First-principles data

1. Cmcm TaB(010) covered by Im-3m Li(110): r²SCAN+rVV10 work of separation 2.49 J/m², shortest distance across 2.33 Å, contact potential -1.13 eV
2. R-3 CaSnF6(01-12) covered by I4/mmm In(101): r²SCAN+rVV10 (remark: this method failed a lab check: work of separation) work of separation 0.20 J/m²